With DD-RSH-CAM, we obtain for an I-on-Se substitution (I(Se)) in As₂Se₃ (C2/m) (4i Wyckoff site, 3 As neighbours, mean distance 2.58 Å) (remark: this method missed its lab check) a transition level ε(-/+) measured from the VBM of 0.73 eV and a transition level ε(-/+) measured down from the CBM of 0.21 eV.

With HISS, we obtain for a C-on-O substitution (C(O)) in HfZrO₄ (Pc) (at an O site coordinated by 1 Hf and 2 Zr (mean distance 2.11 Å), magnetic moment 0 μB in charge state 0 and 1 μB in charge state -1, metastable configuration in charge state -1) (remark: one charge is never the lowest (negative U); this method missed its lab check) a transition level ε(-/0) measured from the VBM of 3.70 eV and a transition level ε(-/0) measured down from the CBM of 2.80 eV.

Calculations on a P-on-Mg substitution (P(Mg)) in Mg₃CdTe₄ (P-43m) (alloy with ordered site occupancies) with HSE (remark: spin-orbit coupling matters here, and is left out; the host's gap may be too narrow) yield a transition level ε(+/2+) measured from the VBM of 0.31 eV, a transition level ε(+/2+) measured down from the CBM of 2.44 eV, a transition level ε(0/+) measured from the VBM of 1.54 eV, a transition level ε(0/+) measured down from the CBM of 1.21 eV, a transition level ε(-/0) measured from the VBM of 1.93 eV and a transition level ε(-/0) measured down from the CBM of 0.82 eV.

With HISS, we obtain for an Au-on-Si substitution (Au(Si)) in zinc blende SiGe (F-43m) (atomically ordered alloy, net magnetization 0 μB/cell (q = -1), 1 μB/cell (q = -2)) (remark: the spin is unsure; the same atoms are lower as another defect; this method missed its lab check) a transition level ε(2-/-) measured from the VBM of 1.12 eV and a transition level ε(2-/-) measured down from the CBM of 0.23 eV.

With r²SCAN, we obtain for the O vacancy (V(O)) in quartz-type GeO₂ (total magnetic moment 1 μB for q = +1 and 0 μB for q = 0, metastable configuration at q = +1) (remark: one charge is never the lowest (negative U); this method missed its lab check) a transition level ε(0/+) measured from the VBM of 0.44 eV and a transition level ε(0/+) measured down from the CBM of 3.77 eV.

With DD-r2SCAN, we obtain for the F interstitial paired with a Li-on-Zn substitution (Fᵢ–Li(Zn)) in InGaZnO₄ (P2/m) (no cation disorder, net spin moment per supercell 2 μB in charge state 0 and 1 μB in charge state -1) (remark: the same atoms are lower as another defect) a transition level ε(-/0) measured from the VBM of 1.55 eV and a transition level ε(-/0) measured down from the CBM of 2.54 eV.

Calculations on an additional nickel atom in the amorphous MgSiO₃ matrix (cell average, taking the minimum-energy configuration from each cell) with r²SCAN (remark: not checked against measurements; a learned potential made the glass; charge or spin leaves the guest in some cells; inside a band) yield a transition level ε(2+/3+) measured from the VBM of -0.85 eV.

Calculations on Fe on Pb's site in Pb2ZrTiO6 (R3m) (on the 3a site with 9 O neighbours at a mean 2.77 Å) with HSE (remark: not converged with the cell's size; a lower state may be missing; less sure for a partly filled d or f shell; a charge may not be stable; the carriers may be the host's own; the host's gap is unsure; this method missed its lab check) yield a transition level ε(2-/-) measured from the VBM of 3.26 eV and a transition level ε(2-/-) measured down from the CBM of 0.66 eV.

Calculations on the Fe interstitial paired with substitutional C (Feᵢ–C(Si)) in Si (total magnetic moment 3 μB for q = +1 and 2 μB for q = 0, metastable configuration at q = +1) with r²SCAN (remark: the pair isn't bound at some charges; this method missed its lab check) yield a transition level ε(0/+) measured from the VBM of 0.16 eV and a transition level ε(0/+) measured down from the CBM of 0.61 eV.

With DD-r2SCAN, we obtain for Re on Ti's site in tetragonal SrTiO3 (I4/mcm) (net spin 0 μB at charge +3 and 1 μB at charge +2) (remark: depends on the cell's size; may include a distortion of the host itself) a transition level ε(2+/3+) measured from the VBM of 2.21 eV and a transition level ε(2+/3+) measured down from the CBM of 1.55 eV.

Calculations on Fe on Al's site in InAlP2 (P-4m2) with DD-RSH-CAM (remark: less sure for a partly filled d or f shell; this method missed its lab check) yield a transition level ε(-/0) measured from the VBM of 0.83 eV and a transition level ε(-/0) measured down from the CBM of 1.54 eV.

Calculations on a C-on-O substitution (C(O)) in ZnO (total magnetic moment 0 μB for q = +6 and 1 μB for q = +5, metastable configuration at q = +6) with DD-r2SCAN (remark: one charge is never the lowest (negative U); an unsure charge correction) yield a transition level ε(5+/6+) measured from the VBM of 1.32 eV and a transition level ε(5+/6+) measured down from the CBM of 2.03 eV.

With HSE, we obtain for a Re-on-W substitution (Re(W)) in 2H-WSe₂ (M_tot = 0 μ_B at q = +1, M_tot = 1 μ_B at q = 0) (remark: probably too deep) a transition level ε(0/+) measured from the VBM of 1.07 eV and a transition level ε(0/+) measured down from the CBM of 0.36 eV.

With HSE, we obtain for the Co interstitial (Coᵢ) in MgZn₃Se₄ (P-43m) (alloy with ordered site occupancies) (remark: a lower state may be missing; less sure for a partly filled d or f shell; the host's gap may be too narrow; this method missed its lab check) a transition level ε(+/2+) measured from the VBM of 0.76 eV and a transition level ε(+/2+) measured down from the CBM of 1.88 eV.

Calculations on the Mn interstitial (Mnᵢ) in α-AlF₃ (R-3c) with HSE (remark: a lower state may be missing; less sure for a partly filled d or f shell; the host's gap may be too narrow; this method missed its lab check) yield a transition level ε(+/2+) measured from the VBM of 7.79 eV and a transition level ε(+/2+) measured down from the CBM of 2.76 eV.

With HSE, we obtain for the Mn interstitial (Mnᵢ) in Ga₃AlP₄ (P-43m) (alloy with ordered site occupancies) (remark: a lower state may be missing; less sure for a partly filled d or f shell; this method missed its lab check) a transition level ε(+/2+) measured from the VBM of 1.32 eV, a transition level ε(+/2+) measured down from the CBM of 0.96 eV, a transition level ε(0/+) measured from the VBM of 1.98 eV and a transition level ε(0/+) measured down from the CBM of 0.31 eV.

Calculations on As on O's site in α-Al2O3 (R-3c) (net spin 1 μB at charge 0 and 0 μB at charge -1) with r²SCAN (remark: this method missed its lab check) yield a transition level ε(-/0) measured from the VBM of 3.91 eV and a transition level ε(-/0) measured down from the CBM of 3.24 eV.

Calculations on a Bi-on-Ga substitution (Bi(Ga)) in GaP with DD-RSH-CAM (remark: spin-orbit coupling matters here, and is left out) yield a transition level ε(+/2+) measured from the VBM of 0.61 eV, a transition level ε(+/2+) measured down from the CBM of 1.70 eV, a transition level ε(0/+) measured from the VBM of 1.10 eV and a transition level ε(0/+) measured down from the CBM of 1.21 eV.

Calculations on substitutional S paired with substitutional Al (S(C)–Al(C)) in cubic diamond (C) (ground-state configuration in each charge state) with DD-r2SCAN yield a transition level ε(-/0) measured from the VBM of 4.73 eV, a pressure coefficient of the (0/-1) charge transition level with respect to the valence band edge of 6 meV/GPa and a ∂(E_CBM − ε(0/-1))/∂P of 0 meV/GPa.

With DD-RSH-CAM, we obtain for a vanadium-on-Ti substitution in rhombohedral BaTiO₃ (R3m) (remark: less sure for a partly filled d or f shell; this method missed its lab check) a transition level ε(0/+) measured from the VBM of 2.29 eV, a transition level ε(0/+) measured down from the CBM of 2.90 eV, a transition level ε(-/0) measured from the VBM of 2.72 eV and a transition level ε(-/0) measured down from the CBM of 2.47 eV.

With DD-PBE0 on r2SCAN geometries, we obtain for an extra Pt atom in hydrogenated amorphous silicon carbonitride (SiCN:H) with 39% H (mean over cells' lowest sites) (remark: not checked against measurements; the glass is a bond-switching model; charge or spin leaves the guest in some cells; this method may prefer other sites; inside a band) a transition level ε(2+/3+) measured from the VBM of -0.39 eV.

With DD-RSH-CAM, we obtain for S on O's site in alpha-Ga2O3 (R-3c) (remark: an unsure finite-size correction; the host's gap may be too wide) a transition level ε(4+/6+) measured from the VBM of 2.33 eV and a transition level ε(4+/6+) measured down from the CBM of 3.56 eV.

With HISS, we obtain for a P-on-Si substitution paired with a P-on-Si substitution (P(Si)–P(Si)) in β-Si₃N₄ (P6₃/m) (M_tot = 0 μ_B at q = 0, M_tot = 1 μ_B at q = -1) (remark: it has rearranged away from the named sites; one charge is never the lowest (negative U); this method missed its lab check) a transition level ε(-/0) measured from the VBM of 5.44 eV and a transition level ε(-/0) measured down from the CBM of 1.19 eV.

Calculations on antisite N on the O sublattice paired with a C-on-N substitution (N(O)–C(N)) in Si₂N₂O (Cmc2₁) (ground-state configuration in each charge state) with r²SCAN (remark: not checked against measurements) yield a transition level ε(0/+) measured from the VBM of 0.24 eV, a pressure coefficient of the (+1/0) charge transition level with respect to the valence band edge of 26 meV/GPa and a ∂(E_CBM − ε(+1/0))/∂P of 41 meV/GPa.

With r2SCAN+rVV10 on r2SCAN geometries, we obtain for an additional cobalt atom in the amorphous Si₄O₅N₂ matrix (cell average, taking the minimum-energy configuration from each cell) (remark: not checked against measurements; a learned potential made the glass; charge or spin leaves the guest in some cells; inside a band) a transition level ε(2+/3+) measured from the VBM of -1.16 eV.

Calculations on a Sc-on-Ta substitution (Sc(Ta)) in ferroelectric LiTaO₃ (R3c) with G₀W₀@r2SCAN + r2SCAN relaxation energies (remark: less sure for a partly filled d or f shell; the host's gap is unsure; not converged with the cell's size; not checked against measurements) yield a transition level ε(+/2+) measured from the VBM of 1.46 eV.

Calculations on a Zr-on-Sn substitution (Zr(Sn)) in α-SnO (P4/nmm) with DD-RSH-CAM (remark: an unsure finite-size correction; a charge may not be stable; less sure for a partly filled d or f shell; the host's gap may be too wide; this method missed its lab check) yield a transition level ε(+/2+) measured from the VBM of 0.27 eV and a transition level ε(+/2+) measured down from the CBM of 0.29 eV.

Calculations on P on Ge's site in Ge4SeS3 (P-1) (an ordered alloy, on the 2i site with 2 S + 1 Se neighbours at a mean 2.47 Å) with DD-RSH-CAM (remark: this method missed its lab check) yield a transition level ε(-/+) measured from the VBM of 1.04 eV and a transition level ε(-/+) measured down from the CBM of 0.54 eV.

With DD-RSH-CAM, we obtain for a Si-on-O substitution (Si(O)) in cubic La₂O₃ (remark: r2SCAN misplaces the host's 4f levels; the host's gap may be too wide) a transition level ε(3+/5+) measured from the VBM of 4.26 eV, a transition level ε(3+/5+) measured down from the CBM of 1.95 eV, a transition level ε(2-/0) measured from the VBM of 5.32 eV and a transition level ε(2-/0) measured down from the CBM of 0.89 eV.

With rev-vdW-DF2, we obtain for free-standing 1T-SnS₂ monolayer with Pt at the S site (remark: one charge is never the lowest in HSE06 (negative U); such values missed their lab check) a transition level ε(+/2+) measured from the VBM of 0.46 eV, a transition level ε(+/2+) measured down from the CBM of 1.02 eV, a (+2/+1) transition level referenced to vacuum of -6.48 eV, a transition level ε(0/+) measured from the VBM of -0.01 eV, a transition level ε(0/+) measured down from the CBM of 1.49 eV and a (+1/0) transition level referenced to vacuum of -6.95 eV.

With HISS, we obtain for Hg on Ti's site in rutile TiO2 (P42/mnm) (net spin 0 μB at charge 0 and 1 μB at charge -1, in a metastable form at charge -1) (remark: one charge is never the lowest (negative U); depends on the cell's size; this method missed its lab check) a transition level ε(-/0) measured from the VBM of 3.43 eV and a transition level ε(-/0) measured down from the CBM of 0.73 eV.

With r²SCAN, we obtain for antisite Si on the Hf sublattice paired with a P-on-Si substitution (Si(Hf)–P(Si)) in hafnon (HfSiO₄) (ground-state configuration in each charge state) (remark: not checked against measurements) a transition level ε(0/+) measured from the VBM of 4.15 eV, a pressure coefficient of the (+1/0) charge transition level with respect to the valence band edge of 68 meV/GPa and a ∂(E_CBM − ε(+1/0))/∂P of -43 meV/GPa.